DFT results

harmonic transition-state theory on optB88-vdW//rev-vdW-DF2 gives the reaction (Cp)* → cyclo[CCHCHCHCH]* + H* on Al-terminated γ-TiAl(110) (remark: the same calculation in rev-vdW-DF2 missed its lab check on barriers) a log10 of the forward rate constant in s⁻¹ at 200 °C of 2.5, a log10 of the forward rate constant in s⁻¹ at 300 °C of 4.2, a log10 of the forward rate constant in s⁻¹ at 400 °C of 5.5 and a 300 °C reverse rate constant per site at unit coverages, log10(k/s⁻¹) of 4.0.

harmonic transition-state theory on RPBE//rev-vdW-DF2 predicts that the reaction SiF2N(CH3)2* → SiFN(CH3)2* + F* on Si-terminated PtSi(011) (axes b < a < c) has a log10 of the forward rate constant in s⁻¹ at 200 °C of 3.2, a log10 of the forward rate constant in s⁻¹ at 300 °C of 4.9, a log10 of the forward rate constant in s⁻¹ at 400 °C of 6.2 and a 300 °C reverse rate constant per site at unit coverages, log10(k/s⁻¹) of 4.4.

harmonic transition-state theory on RPBE//rev-vdW-DF2 gives the elementary step SiClF* → SiF* + Cl* at the Co/Si-terminated (100) surface of CoSi (remark: the saddle has no imaginary mode on a rigid slab) a log10 of the forward rate constant in s⁻¹ at 200 °C of 9.1, a log10 of the forward rate constant in s⁻¹ at 300 °C of 9.7, a log10 of the forward rate constant in s⁻¹ at 400 °C of 10.2 and a 300 °C reverse rate constant per site at unit coverages, log10(k/s⁻¹) of 10.5.

harmonic transition-state theory on optB88-vdW//rev-vdW-DF2 gives the reaction CH3CH2CH2CH2* → CH3CH2CH2CH* + H* on W(110) (remark: the same calculation in rev-vdW-DF2 missed its lab check on barriers) a log10 of the forward rate constant in s⁻¹ at 200 °C of 9.4, a log10 of the forward rate constant in s⁻¹ at 300 °C of 10.0, a log10 of the forward rate constant in s⁻¹ at 400 °C of 10.5 and a 300 °C reverse rate constant per site at unit coverages, log10(k/s⁻¹) of 4.8.

harmonic transition-state theory on optB88-vdW//rev-vdW-DF2 gives the reaction Ru(chd)(CO)3* + O* → Ru(cyclo[CH2CHCHCHCHCH])(CO)3* + OH* on Ru(0001) precovered with 5.0 O per nm² (1.59 nm² cell, chd: 1,3-cyclohexadiene) (remark: the same calculation in rev-vdW-DF2 missed its lab check on clean surfaces' barriers; may be too fast, as any rise to the separated fragments isn't counted) a log10 of the forward rate coefficient in s⁻¹ per surface site at 200 °C, for unit coverages of the reactants of 2.1, a log10 of the forward rate coefficient in s⁻¹ per surface site at 300 °C, for unit coverages of the reactants of 4.3 and a log10 of the forward rate coefficient in s⁻¹ per surface site at 400 °C, for unit coverages of the reactants of 5.8.

harmonic transition-state theory on RPBE//rev-vdW-DF2 gives adsorbed NH3 + adsorbed Br → adsorbed NH2 + adsorbed HBr on Si-terminated tetragonal MoSi2(112) (remark: a lower minimum lies just before the saddle) a log10 of the forward rate coefficient in s⁻¹ per surface site at 200 °C, for unit coverages of the reactants of 2.0, a log10 of the forward rate coefficient in s⁻¹ per surface site at 300 °C, for unit coverages of the reactants of 4.1 and a log10 of the forward rate coefficient in s⁻¹ per surface site at 400 °C, for unit coverages of the reactants of 5.5.

harmonic transition-state theory on RPBE//rev-vdW-DF2 predicts that SiI3N(C(CH3)(NCH(CH3)2))(CH(CH3)2)* → SiI2N(C(CH3)(NCH(CH3)2))(CH(CH3)2)* + I* on Si-terminated CoSi2(111) (remark: a lower, chelated state may have been missed; the reactant is unbound in this method, so this means little) has a log10 of the forward rate constant in s⁻¹ at 200 °C of 7.0, a log10 of the forward rate constant in s⁻¹ at 300 °C of 8.0 and a log10 of the forward rate constant in s⁻¹ at 400 °C of 8.8.

harmonic transition-state theory on RPBE//rev-vdW-DF2 predicts that the reaction cyclo[C(CH2CH3)CH2CH2CHCH]* → EtCpH* + H* on Ir(211) (EtCpH: 1-ethylcyclopentadiene) has a log10 of the forward rate constant in s⁻¹ at 200 °C of 10.0, a log10 of the forward rate constant in s⁻¹ at 300 °C of 10.5, a log10 of the forward rate constant in s⁻¹ at 400 °C of 10.8 and a 300 °C reverse rate constant per site at unit coverages, log10(k/s⁻¹) of 4.3.

harmonic transition-state theory on r²SCAN+rVV10//rev-vdW-DF2 predicts that CH3Cl_ads → CH3_ads + Cl_ads on aluminum-terminated Al3Ti(110) (remark: the same calculation in rev-vdW-DF2 missed its lab check on barriers) has a log10 of the forward rate constant in s⁻¹ at 200 °C of 4.1, a log10 of the forward rate constant in s⁻¹ at 300 °C of 5.6, a log10 of the forward rate constant in s⁻¹ at 400 °C of 6.6, a 300 °C reverse rate constant per site at unit coverages, log10(k/s⁻¹) of -7.9 and a log10 of the reaction probability per gas-surface collision at 300 °C of -6.3.

harmonic transition-state theory on rev-vdW-DF2 gives TiCl_ad → Ti_ad + Cl_ad on TiN (100) (N/Ti termination) (remark: this method missed its lab check on barriers) a log10 of the forward rate constant in s⁻¹ at 200 °C of 0.5, a log10 of the forward rate constant in s⁻¹ at 300 °C of 2.6, a log10 of the forward rate constant in s⁻¹ at 400 °C of 4.1 and a 300 °C reverse rate constant per site at unit coverages, log10(k/s⁻¹) of 11.9.

harmonic transition-state theory on RPBE//rev-vdW-DF2 gives SiCl2* dissociation into SiCl* and Cl* on the Si-terminated C49-TiSi2(021) surface (a < c < b) a log10 of the forward rate constant in s⁻¹ at 200 °C of 5.4, a log10 of the forward rate constant in s⁻¹ at 300 °C of 6.6, a log10 of the forward rate constant in s⁻¹ at 400 °C of 7.5, a 300 °C reverse rate constant per site at unit coverages, log10(k/s⁻¹) of 1.9 and a log10 of the reaction probability per gas-surface collision at 300 °C of 0.0.

harmonic transition-state theory on r²SCAN+rVV10//rev-vdW-DF2 predicts that SiFI_ads → SiI_ads + F_ads on silicon-terminated NbSi2(10-12) (remark: the same calculation in rev-vdW-DF2 missed its lab check on barriers; the surface itself rearranges) has a log10 of the forward rate constant in s⁻¹ at 200 °C of 7.0, a log10 of the forward rate constant in s⁻¹ at 300 °C of 8.0 and a log10 of the forward rate constant in s⁻¹ at 400 °C of 8.6.